DFT results

formula  space group  system  measured  functional  bulk modulus B0 [GPa]
As2 Pd1 Sc1  P4/nmm  -  -  PET-OMat-S (machine-learned potential)  93
Pt1 Si2 Zr2  Immm  -  -  PBEsol  178
Ag1 Al1 Li1 S4 Sc1  I-4  with the lattice vectors of LiAgAlGaS4  -  PBEsol  65
rutile titanium(IV) oxide  -  -  bulk modulus 215 GPa (rutile)  Buckingham (force field)  237